Calculated properties

Formula & Space group & Case & Method & RPBE band gap [eV] & experimental value \\
\hline
BiSI & P-3m1, no. 164 & compare: structure & RPBE & 1.91 & BiSI (Pnma): optical gap 1.64 eV (optical absorption) \\
Ir10Au22Be15 & P2/m, no. 10 & compare: mixture & RPBE & 0.00 & - \\
pyrochlore Lu2Ti2O7 & - & compare: structure & RPBE & 2.65 & - \\